Computed values

Compound  Symmetry  Method  Remark  Result  experimental value
BaIn6Sn2  P4/mmm  PET-OMAD-S (machine-learned potential)  doubtful: it relaxed to a cell whose proportions differ from the given one's by over 8%  formation energy -0.19 eV per atom  -
MoCrBaO6  Cm  MACE-MPA-0 (machine-learned potential)  doubtful: it relaxed to a cell whose proportions differ from the given one's by over 8%  volume 19.9 Å³ per atom  -
TiHf3C2Se2  P-3m1  r2SCAN  -  volume 15.2 Å³ per atom  -
layered perovskite Ti2La2O7  P21  r2SCAN  -  static dielectric constant 59.7  static permittivity 46 (perovskite layer, ceramic, 298 K, textured, free (unclamped))